Computed values

HISS predicts that a neutral oxygen vacancy (3-fold site) in cadmium tin tungsten oxide CdSnWO6 (P42nm) (36-atom host supercell) has a calculated widest gap near the Fermi level of 2.380 eV and a calculated gap between filled and empty levels of 2.380 eV.

B3LYP predicts that lanthanum-site titanium in LaCO (C2/m) (site fraction 1/8) has a calculated widest gap near the Fermi level of 3.206 eV, a net spin moment of the cell of 1 μB and a largest spin moment on one atom of 0.062 μB.

r2SCANh gives Mo substituting for Al in WAlO4 (C2/m) (1 in 8) (remark: doubtful: the cells may differ in a second way, such as a distortion that only some of them made, so their differences needn't come from the stated change) a calculated widest gap near the Fermi level of 0.994 eV and a calculated gap between filled and empty levels of 0.994 eV.

r2SCAN predicts that Co substituting for Si in reidite (ZrSiO4) (I41/a) (1 in 4) has a calculated widest gap near the Fermi level of 2.013 eV and a calculated gap between filled and empty levels of 0.599 eV. As measured, undoped ZrSiO4 (amorphous) has a band gap of 6.0 eV.

rVV10 gives germanium-site tin in GeS2 (P42/nmc) (site fraction 1/8) a calculated widest gap near the Fermi level of 0.715 eV and a calculated gap between filled and empty levels of 0.715 eV. In experiments on undoped GeS2 (amorphous, glass), the optical gap is 3.2 eV (approximate).

EV93 gives Mg substituting for Be in BeP2 (P41212) (1 in 16) a calculated widest gap near the Fermi level of 1.310 eV and a calculated gap between filled and empty levels of 1.310 eV.

r2SCAN0 gives the neutral tellurium self-interstitial in MgCd2Se2Te (P3m1) (24-atom host supercell) a calculated widest gap near the Fermi level of 2.615 eV and a calculated gap between filled and empty levels of 2.615 eV.

HSE06 predicts that zinc-site cadmium (site 4 of 4) in Zn6SSe5 (R3) (site fraction 1/24) has a calculated widest gap near the Fermi level of 2.423 eV and a calculated gap between filled and empty levels of 2.423 eV.

HSE03 predicts that a neutral O interstitial in MgCrO4 (C2/m) (24-atom cell) has a calculated widest gap near the Fermi level of 2.627 eV and a calculated gap between filled and empty levels of 2.627 eV.

HISS gives bromine-site selenium (6-fold site) in ordered Rb0.5Li0.5Br (P4/nmm) (site fraction 1/16) (remark: doubtful: the cell's symmetry or starting geometry may have kept it from a lower structure) a calculated widest gap near the Fermi level of 3.846 eV and a calculated gap between filled and empty levels of 0.000 eV.

ωB97X predicts that stannite-type Cu2CdSiTe4 has a calculated widest gap near the Fermi level of 5.281 eV and a calculated gap between filled and empty levels of 5.281 eV.

r2SCAN predicts that Ru substituting for Si in chalcopyrite ZnSiP2 (I-42d) (1 in 10) has a calculated widest gap near the Fermi level of 0.969 eV and a calculated gap between filled and empty levels of 0.969 eV. As measured, undoped ZnSiP2 (chalcopyrite, I-42d) has a band gap of 2.07 eV.